Calculated properties

Calculations on the (10-11) KAsF₆ surface [R-3m, rhombohedral] (terminated by a half layer of K over 2 F, from the bulk band edges) with HSE06 hybrid DFT yield an ionization energy of 9.30 eV. Calculations on the v_S (q = 0) defect in rhombohedral Mo₄GaS₈ (Wyckoff position 3a at (0, 0, 0.14), S-rich limit) with r2SCAN meta-GGA yield a unrelaxed formation energy of 3.79 eV and a change of net moment of 0.0 μB. With r2SCAN meta-GGA, we obtain for a dilute Zr solute in SrNiGe3 [I4mm] (remark: it replaces Sr; with a chemical potential of -1.79 eV for the replaced atom) a heat of solution from its element of -0.43 eV. With r2SCAN with HSE06 band edges, we obtain for Ba2SrO3 [Immm] a p type limit above valence band of 0.16 eV and a n type limit below conduction band of -0.64 eV. Calculations on the Cr_Zn defect in chalcopyrite ZnSiAs₂ [I-42d, tetragonal] with r2SCAN with HSE06 band edges yield a unpaired electrons (charge +1) of 3, a unpaired electrons (charge 0) of 4 and a unpaired electrons (charge -1) of 5. With r2SCAN meta-GGA, we obtain for Fe in dilute solid solution in ScGe₂ [Cmcm, orthorhombic] (remark: it replaces Ge; with a chemical potential of 0.0 eV for the replaced atom) a heat of solution from its element of 1.20 eV. Calculations on a Ge_Si-Sn_Si pair in alpha-quartz SiO₂ [P3₂21, trigonal] with PBE0 (remark: the host may rearrange around Ge_Si–Sn_Si(-2); a lower state of Ge_Si–Sn_Si(-2) may be missing) yield a binding energy (positive if they attract) (Ge_Si(-1) + Sn_Si(-1) → Ge_Si–Sn_Si(-2)) of 0.87 eV. With HSE06 hybrid DFT, we obtain for vanadium substituting for Si neighboring the H interstitial in 4H-SiC a transition level above valence band (+2/+1) of 0.66 eV, a transition level below conduction band (+2/+1) of 2.48 eV, a transition level above valence band (+1/0) of 1.24 eV, a transition level below conduction band (+1/0) of 1.90 eV, a transition level above valence band (0/-1) of 2.29 eV and a transition level below conduction band (0/-1) of 0.85 eV. Calculations on Al on Cu's site in Cu2AlBS4 [I-4] (site 2a at 0 0 0) with HSE06 hybrid DFT (remark: further charges may be stable) yield a transition level above valence band (+2/0) of 1.84 eV, a transition level below conduction band (+2/0) of 1.16 eV, a transition level above valence band (0/-2) of 2.75 eV and a transition level below conduction band (0/-2) of 0.26 eV. Calculations on the (10-10) Bi₅HfLa₃ surface [P6₃/mcm, hexagonal] (terminated by La over Bi) with r2SCAN+rVV10 yield a surface energy of 0.69 J/m². Calculations on a configurationally random alloy of WₓCr₁₋ₓTe₂ (x = 0.938) [P6₃/mmc, hexagonal] with r2SCAN+rVV10 yield a mean sizes of spin moments in atomic spheres (W) of 0.09 μB and a mean sizes of spin moments in atomic spheres (Cr) of 2.36 μB. Calculations on the (001) SnGa₂Se₄ surface [Cccm, orthorhombic] (terminated by a half layer of Sn over Se) with r2SCAN+rVV10 yield an outer atoms move out from slab middle (Sn) of -0.58 Å. With r2SCAN+rVV10 with HSE06 band edges, we obtain for interstitial In in In3AlSb4 [P-43m] (remark: further charges may be stable) a transition level above valence band (+1/0) of 0.83 eV and a transition level below conduction band (+1/0) of 0.00 eV. Calculations on the Li_Sr defect in Ti₂Sr₅N₆ [C2/c, monoclinic] (8f lattice site located at 0.04, 0.24, 0.0) with r2SCAN with HSE06 band edges (remark: further charges may be stable) yield a unpaired electrons (charge 0) of 1 and a unpaired electrons (charge -1) of 0.00. With r2SCAN meta-GGA, we obtain for the (101) Pd₂PrSi₂ surface [I4/mmm, tetragonal] (terminated by Pd over Si) a work function of 4.88 eV. Calculations on N on Te's site in BaTe3 [P-421m] (site 4e at 0.2 0.7 0.5, in the growth that favours it most) with r2SCAN+rVV10 with HSE06 band edges yield a formation energy with Fermi level at valence band top (charge +1) of 3.67 eV, a formation energy with Fermi level at valence band top (charge 0) of 3.88 eV and a formation energy with Fermi level at valence band top (charge -1) of 4.53 eV. With HSE06 hybrid DFT, we obtain for the (110) Ba₃Sb₂O surface [Pbam, orthorhombic] (terminated by Ba over Ba and Sb, from the bulk band edges) an electron affinity of 1.87 eV. With r2SCAN meta-GGA, we obtain for Ti in dilute solid solution in fluorite-type NiSi₂ (remark: it replaces Si) a heat of solution at saturation of 0.93 eV and a change of volume of 3.9 Å³ per solute atom. Calculations on the (100) surface of tetragonal BaTiO3 [P4mm] (ending in TiO2 over BaO, from the bulk band edges) with HSE06 hybrid DFT yield an electron affinity of 3.98 eV. In the lab, BaTiO3 (P4mm) shows an electron affinity of 3.82 eV. Calculations on interstitial N in ScAl3N4 [Cm] with r2SCAN with HSE06 band edges yield a unpaired electrons (charge +3) of 0.00, a unpaired electrons (charge +2) of 1, a unpaired electrons (charge +1) of 2, a unpaired electrons (charge 0) of 1, a unpaired electrons (charge -1) of 0.00 and a unpaired electrons (charge -3) of 0.00. With r2SCAN+rVV10 with HSE06 band edges, we obtain for the F_S defect in AuLaBaSeS₂ [Cmcm, orthorhombic] (growth conditions giving the lowest defect formation energy) (remark: further charges may be stable) a formation energy with Fermi level at valence band top (charge +1) of 0.83 eV and a formation energy with Fermi level at valence band top (charge -1) of 3.75 eV. With HSE06 hybrid DFT, we obtain for an Al_Hf-La_Hf pair in ferroelectric orthorhombic HfO₂ (remark: the host may rearrange around Al_Hf–La_Hf(+1); the host may rearrange around Al_Hf(+1); the host may rearrange around La_Hf(+2)) a binding energy (positive if they attract) (Fermi level at the host's own trapped hole's level) of 1.18 eV. Calculations on the (10-2) SbAs₃Te₆ surface [P2₁/m, monoclinic] (terminated by Te over SbTe, from the bulk band edges) with HSE06 hybrid DFT yield an electron affinity of 4.19 eV. With r2SCAN+rVV10 with HSE06 band edges, we obtain for the Zr_Cd defect in cadmoselite (CdSe) (remark: further charges may be stable) a unpaired electrons (charge +2) of 0.00 and a unpaired electrons (charge +1) of 1.